HSE06 gives a NH-decorated O vacancy near the interface of orthorhombic Hf0.5Zr0.5O2(100) on an amorphous SiO2 layer (0.3 Å deep in the o-phase Hf0.5Zr0.5O2, relative to interface 1) (remark: one site in one model; shallow levels aren't counted; the passivant doesn't stay bonded at the defect; the defect moves or rebonds away from this site; includes a wider rearrangement of the stack; a more oxidized form may be more stable; its depth differs with its charge) a preferred charge state with EF at the top of the valence band of orthorhombic Hf0.5Zr0.5O2 of 6 e and a q_stable at EF = E_CBM of orthorhombic Hf0.5Zr0.5O2 of -1 e.